Computed values

PBEsol run on MgCd2ZnTe4 (space group Cm) finished: K_0 = 41 GPa
PBEsol run on Pt3AgYb4Sb4 (space group P-43m) finished: K_0 = 87 GPa
SevenNet-l3i5 (machine-learned potential) run on Co3Ir5 (space group P4/mmm) finished: K_0 = 272 GPa
PBEsol run on MgScPdSn (space group F-43m) finished: K_0 = 89 GPa
SevenNet-0 (machine-learned potential) run on Ga2Fe (space group Fddd) finished: K_0 = 118 GPa
PBEsol run on Zr2CdN (space group R3m) finished: K_0 = 128 GPa
MACE-MPA-0 (machine-learned potential) run on In2Al4N3P3 (space group P3m1) finished: K_0 = 101 GPa
HSE06 run on Sn2PtCaSi (space group I4mm) finished: K_0 = 82 GPa